DFT results

## AuAl2 on c-BN(001)
r2SCAN with HSE06 band edges results
remark: this method failed its lab check
electron barrier: 2.45 eV
hole barrier: 3.33 eV

## Ti on H-terminated diamond(100)
r2SCAN with HSE06 band edges results
remark: this method failed its lab check
electron barrier: 4.84 eV
hole barrier: 0.45 eV

## WRh3 on GaN(10-10)
r2SCAN with HSE06 band edges results
remark: this method failed its lab check
electron barrier: 1.39 eV
hole barrier: 1.77 eV

## Ni3Sn4 on InGaAs2(001)
r2SCAN with HSE06 band edges results
remark: this method failed its lab check
electron barrier: 0.01 eV
hole barrier: 0.51 eV

## (101)-oriented NiGe contact on (111)-oriented germanium, with tellurium substituted for germanium at the interface, 1.79×10¹⁴ cm⁻²
r2SCAN results
remark: an idealized interface; this method failed its lab check
electron barrier: 0.18 eV
hole barrier: 0.18 eV

## Sr on 6H-SiC(0001)
r2SCAN with HSE06 band edges results
remark: this method failed its lab check
electron barrier: 1.04 eV
hole barrier: 1.87 eV

## amorphous La0.6Al0.4O0.91N0.39 on 4H-SiC
r2SCAN with hybrid band edges results
remark: a learned potential made the glass; this method failed a lab check: barrier for electrons
electron barrier: 0.247 eV

## PdGa5 on AlP(001)
r2SCAN with HSE06 band edges results
remark: this method failed its lab check
electron barrier: 0.76 eV
hole barrier: 1.50 eV

## V(110) on LaScO3(100) (orthorhombic perovskite structure)
r2SCAN+rVV10 with HSE06 band edges results
electron barrier: 1.27 eV

## Hf2Si on Si(110)
r2SCAN with HSE06 band edges results
remark: this method failed its lab check
electron barrier: 0.36 eV
hole barrier: 0.76 eV

## ZrSi2 on Si(110), with Pt segregated at the interface
r2SCAN with HSE06 band edges results
remark: this method failed its lab check
electron barrier: 0.69 eV
hole barrier: 0.43 eV

## Pb on InGaAs2(110)
r2SCAN with HSE06 band edges results
remark: this method failed a lab check: a barrier's change between two contacts on one III–V crystal; this method failed a lab check: a barrier's change between two nitrides or other such compounds on Si or Ge
electron barrier: 0.18 eV
hole barrier: 0.34 eV

## TaPd2 on InP(110)
r2SCAN with HSE06 band edges results
remark: this method failed its lab check
electron barrier: 0.25 eV
hole barrier: 1.08 eV

## ErAs on AlGaN2(000-1)
r2SCAN with HSE06 band edges results
remark: this method failed its lab check; 4f levels left out
electron barrier: 1.69 eV
hole barrier: 2.49 eV

## Pm-3m Ba3SnO(110) on Fddd Sc2Se3(001)
r2SCAN+rVV10 with HSE06 band edges results
remark: this method failed a lab check: a barrier's change between two metals on one substrate
electron barrier: 0.16 eV
hole barrier: 1.09 eV

## Mo2N on H-terminated diamond(100)
r2SCAN with HSE06 band edges results
remark: this method failed its lab check
electron barrier: 4.83 eV
hole barrier: 0.46 eV

## Ag(111) deposited on Ca3VN3(010)
r2SCAN+rVV10 with HSE06 band edges results
remark: this method failed a lab check: a barrier's change between two metals on one substrate
electron barrier: 1.32 eV
hole barrier: 0.59 eV

## CuAl2 on Si(001)
r2SCAN with HSE06 band edges results
remark: this method failed its lab check
electron barrier: 0.61 eV
hole barrier: 0.51 eV

## WSi2(001) deposited on Sc2S3(001)
r2SCAN+rVV10 with HSE06 band edges results
remark: this method failed a lab check: a barrier's change between two metals on one substrate
electron barrier: 0.29 eV
hole barrier: 1.64 eV

## FeAs on Ga2AsSb(001)
r2SCAN with HSE06 band edges results
remark: this method failed its lab check
electron barrier: 0.28 eV
hole barrier: 0.13 eV

## Pt(100) deposited on CaTiSiO5(100)
r2SCAN+rVV10 with HSE06 band edges results
remark: this method failed a lab check: a barrier's change between two metals on one substrate
electron barrier: 1.20 eV
hole barrier: 3.54 eV

## CuSe2 on Si(110)
r2SCAN with HSE06 band edges results
remark: this method failed its lab check
electron barrier: 0.23 eV
hole barrier: 0.89 eV

## Ag(111)/rock salt-structured BaO(001)
r2SCAN+rVV10 with HSE06 band edges results
electron barrier: 2.34 eV

## Ti3Al(0001) deposited on Ta3N5(110)
r2SCAN+rVV10 with HSE06 band edges results
remark: this method failed a lab check: a barrier's change between two metals on one substrate
electron barrier: 0.30 eV
hole barrier: 1.93 eV